DFT results

Formula & Method & Average on-site force constant of Mo [N/m] & Average on-site force constant of P [N/m] \\
\hline
WC-type molybdenum monophosphide & r²SCAN & 317 & 240 \\